DFT results

[r²SCAN+rVV10] clean (110) surface of molybdenum, reaction Si(OH)(OtBu)3 → Si(OH)(OtBu)2* + OtBu* (Si(OH)(OtBu)3 = tris(tert-butoxy)(hydroxy)silane) at a full inhibitor layer of aniline (bound by aniline → C6H6N* + ½ H2; 2.6 per nm²), less one molecule per cell,, 1.54 nm² cell: reacting Si–O bond distance at the saddle point = 2.44 Å, reacting Si–Mo bond distance at the saddle point = 2.69 Å, reacting O–Mo bond distance at the saddle point = 2.12 Å
[r²SCAN+rVV10] a-Al2O3 slab with 7.2 surface OH per nm², reaction O-[C3H9Si]* + WOCl4 → O-WCl4(O[C3H9Si])* at a full inhibitor layer of (dimethylamino)trimethylsilane (bound by SiMe3(NMe2) + H* → SiC3H9* + C2H7N; 2.7 per nm²), 1.11 nm² cell (remark: one patch of a glass that a learned potential made; the slab has a lower form): min of the two reacting Si-O distances at the TS = 1.95 Å, d_long(Si-O) of the reacting pairs at the TS = 2.14 Å, reacting W–O bond distance at the saddle point = 1.97 Å
[r²SCAN+rVV10] amorphous HfO2 with 6.7 OH per nm², reaction O-[C3H9Si]* + Hf(NO3)4 → O-Hf(NO3)3* + [C3H9Si]NO3 at a full inhibitor layer of (dimethylamino)trimethylsilane (bound by SiMe3(NMe2) + H* → SiC3H9* + C2H7N; 2.5 per nm²), less one molecule per cell,, 1.19 nm² cell (remark: one patch of a glass that a learned potential made): min of the two reacting Si-O distances at the TS = 1.98 Å, d_long(Si-O) of the reacting pairs at the TS = 2.14 Å, reacting Hf-O distance at the transition state, shortest of 3 = 2.00 Å, longest of the 3 reacting Hf–O distances at the transition state = 2.40 Å
[r²SCAN+rVV10] methyl-functionalized amorphous SiO2 (model of SiOCH) with 2.8 Si-CH3/nm² and 1.4 OH/nm², reaction O-[C3H9Si]* + Cu(dmap)2 → O-Cu(dmap)* + [C3H9Si]dmap (Cu(dmap)2 = bis(1-dimethylamino-2-propoxo)copper) at a full inhibitor layer of (dimethylamino)trimethylsilane (bound by SiMe3(NMe2) + H* → SiC3H9* + C2H7N; 0.7 per nm²), 1.45 nm² cell (remark: one patch of a glass that a learned potential made; the slab may have a lower form): min of the two reacting Si-O distances at the TS = 1.72 Å, d_long(Si-O) of the reacting pairs at the TS = 2.24 Å, min of the two reacting Cu-O distances at the TS = 1.89 Å, d_long(Cu-O) of the reacting pairs at the TS = 3.41 Å, reacting Cu–N bond distance at the saddle point = 2.07 Å